Crystal & Space group & System & Functional & Remark & Result \\
\hline
amorphous SiO$_{2}$ surface with an OH density of 4.1 nm⁻² & - & (cyclopentadienyl)tris(dimethylamido)hafnium adsorbed on a full inhibitor layer of 2,2,6,6-tetramethyl-3,5-heptanedione (enol) (bound by Hthd + OH* → C11H19O2* + H2O; 1.4 per nm²), lateral cell area: 1.45 nm² & transition-state theory on rev-vdW-DF2//r2SCAN+rVV10 & not checked against measurements; one patch of a glass that a learned potential made; the reference layer relaxed to a lower form; the slab has a lower form; with estimated vibrations & Arrhenius activation energy for molecular desorption (250 °C) 0.68 eV; log10(k$_{des}$/s⁻¹) for molecular desorption at 150 °C 11.0; log10(k$_{des}$/s⁻¹) for molecular desorption at 250 °C 12.5 \\
gas-phase dissociative ionization e⁻ + nOctSH → CH3CH2CH2CH2CH2CH2CH2CH2S⁺ (rearranged) + H + 2 e⁻ & - & parent molecule: 1-octanethiol & B2GP-PLYP-D3(BJ)//ωB97X-D3(BJ) & not checked against measurements & thermodynamic threshold energy at 0 K 10.07 eV \\
wurtzite AlN & P63mc & Ge on N's site, charge 0, spin 1/2, about C1 symmetry, nucleus: Al with 3 N at 1.85 to 1.88 Å and 1 Ge at 2.28 Å, 2.28 Å from the atom with the most spin & PBEsol on HSE06 geometries & the isotropic part lacks core polarization & ²⁷Al isotropic hyperfine coupling constant 91.2 MHz; axial hyperfine coupling constant b of ²⁷Al with A∥ = a + 2b 15.9 MHz \\
clean (0001) surface of ruthenium & - & tetrakis(dimethylamido)titanium adsorbed on a full inhibitor layer of aniline (bound by aniline → C6H6N* + ½ H2; 1.9 per nm²), less one molecule per cell,, lateral cell area: 1.57 nm² & transition-state theory on optB88-vdW//r2SCAN+rVV10 & not checked against measurements; with estimated vibrations & Arrhenius activation energy for molecular desorption (250 °C) 2.21 eV; log10(k$_{des}$/s⁻¹) for molecular desorption at 150 °C -2.6; log10(k$_{des}$/s⁻¹) for molecular desorption at 250 °C 2.5; log10(k$_{des}$/s⁻¹) for molecular desorption at 350 °C 5.9 \\
clean (100) surface of TiN & - & reaction [C2H5O]* + MoOCl4 → Cl* + [C2H5O]MoOCl3 at a full inhibitor layer of ethanol (bound by EtOH → C2H5O* + ½ H2; 6.7 per nm²), less one molecule per cell,, 1.78 nm² slab cell, gas phase at 10 Pa & transition-state theory on optB88-vdW//r2SCAN+rVV10 & not checked against measurements; no saddle was found; the products lie above the transition state; with estimated vibrations & log10 of the reactive sticking coefficient at 400 °C 0.0 \\
amorphous InGaZnO4 of low density (4.75 g/cm³) & - & Zn atom (bonded to 4 O; 2.40 Å from the defect) at interstitial H (charge -1; as a hydroxyl; nearest metals Zn at 2.4 Å, Zn at 2.4 Å, Zn at 2.5 Å, Zn at 2.5 Å and Ga at 2.6 Å) & r2SCAN meta-GGA & such values missed their lab check; a learned potential made the glass; it may ionize in a larger cell; metals trap two of the electrons, and in HSE06 such forms are almost never as stable as charge +1 & ⁶⁷Zn quadrupolar coupling constant C_Q 38.6 MHz; quadrupolar asymmetry 0.87 \\
H-terminated Si(001)-(2×1) under −1.5% in-plane strain & - & reaction H* + H* → H2(g) (recombinative desorption) with one atom from each of two neighbouring top atoms that aren't dimerised (SiH-H and SiH-H), 2.29 nm² slab cell & transition-state theory on ωB97M-V//r2SCAN+rVV10 & r2SCAN+rVV10 missed its lab check on barriers; a lower path may exist & log10 of the rate coefficient for crossing the barrier, in s⁻¹, at 400 °C -8.3; log10 of the rate coefficient for crossing the barrier, in s⁻¹, at 600 °C -3.3; log10 of the rate coefficient for crossing the barrier, in s⁻¹, at 800 °C -0.2; log10 of the rate coefficient for crossing the barrier, in s⁻¹, at 1000 °C 2.0 \\
the reaction MoHCl4* → MoCl4* + H* on Mo(110) & - & - & rev-vdW-DF2 & this method missed its lab check; the saddle is mainly another motion than the bond's breaking & forward barrier E$_{a}$,fwd, referenced to the adsorbed reactant 0.39 eV \\